{"formula": "tetragonal Ru₅Ti₄Si", "sg": "P4/mmm", "case": "(101)-oriented surface, slab thickness = 11.9 Å", "xc": "r2SCAN+SOC", "remark": "doubtful: it includes the strain energy of another functional's geometry", "specific surface energy [J m⁻²]": 3.1}
{"formula": "orthorhombic GaIn₂P₂Sb", "sg": "Imm2", "xc": "PET-OMat-S (machine-learned potential)", "remark": "without LO-TO splitting", "ω_max(Γ) [cm-1]": 329}
{"formula": "monoclinic Pt₂CoRh₆", "sg": "C2/m", "case": "(100)-oriented surface, slab thickness = 10.8 Å", "xc": "r2SCAN", "mean nearest-neighbor separation [Å]": 2.607, "distance between the top and bottom atomic planes of the slab [Å]": 9.943, "shortest nearest-neighbor distance [Å]": 2.517}
{"formula": "orthorhombic Al₈Co₂Fe", "sg": "Immm", "xc": "EAM (force field)", "remark": "not the ground state; doubtful: it relaxed to a cell whose proportions differ from the given one's by over 8%; without LO-TO splitting", "ω_max(Γ) [cm-1]": 293}